First-principles data

We ran PBEsol on Co4Ni4AsP3 (I4mm) (under 10 GPa) and found that its electronic density of states near the Fermi level (within about 0.4 eV) is 0.365 states/eV per atom.
When Mo2Si3C5 (R3m) (-1.5% [0001] uniaxial strain, lateral dimensions fixed) is calculated with r2SCAN, the calculated bandgap energy is 0.00 eV.